Crystal; Case; Functional; Remark; ²⁹Si isotropic hf coupling (Axx + Ayy + Azz)/3 [MHz]; ²⁹Si anisotropic hyperfine parameter b (with A∥ = a + 2b) [MHz]
4H-silicon carbide; complex of a Mg dopant on a Si site and a F dopant on a C site, 4H polytype, charge 0, spin 1/2, on the hexagonal site of C and the quasi-cubic site of Si, about C1 symmetry, nucleus: Si with 4 C at 1.87 to 1.89 Å, 2.92 Å from the atom with the most spin; DFT-HSE06; "this charge is never the stable one; the isotropic part lacks core polarization"; -29.3; -2.51